DFT results

- ScFe4Sn6 [I-42m]: DFT-r2SCAN formation energy 0.05 eV/atom
- NaYCoWO6 [P21]: r2SCAN+U average volume per atom 11.5 Å³ per atom